First-principles data

At the SevenNet-l3i5 (machine-learned potential) level, ScZrNi2 (Fm-3m) shows a G_VRH of 29.72 GPa, an aggregate Young's modulus Y (VRH) of 82.36 GPa, a C11 of 167.0 GPa, a C12 of 96.62 GPa, a C44 of 26.55 GPa and a Poisson's ratio (Voigt–Reuss–Hill average) of 0.386.
According to r2SCAN meta-GGA, Li2CdThTe4 (P2/m) has a lowest zone-center optical phonon frequency (negative if imaginary) of 30.60 cm^-1, an ε∞ (isotropic average) of 8.362 and a static refractive index n(0) averaged over directions of 2.892.
According to DFT-LDA, CoAl (P2_13) has an average volume per atom of 11.4 Å³ per atom.
According to DFT (PBEsol), InTl2 (I4/mmm) has a lowest zone-center optical phonon frequency (negative if imaginary) of 31.90 cm^-1.
According to MACE-MPA-0 (machine-learned potential), RbAuS (Cmcm) (constrained to the KAuS lattice) (remark: doubtful: it relaxed to a cell whose proportions differ from the given one's by over 8%; without LO-TO splitting) has a highest Γ-point phonon frequency of 345 cm^-1.
According to vdW-DF2, Zr3Nb2TiN6 (P3m1) has a density of electronic states g(E) within roughly 0.4 eV on either side of the Fermi level of 0.381 states/eV per atom.
At the HSE06 hybrid DFT level, Nb2PdSi2 (Immm) (uniaxial [100] strain of -1.5%) shows a lowest zone-center optical phonon frequency (negative if imaginary) of 95.79 cm^-1.
According to r2SCAN meta-GGA, Ta2VSiC4 (P3m1) has a lowest zone-center optical phonon frequency (negative if imaginary) of 74.40 cm^-1.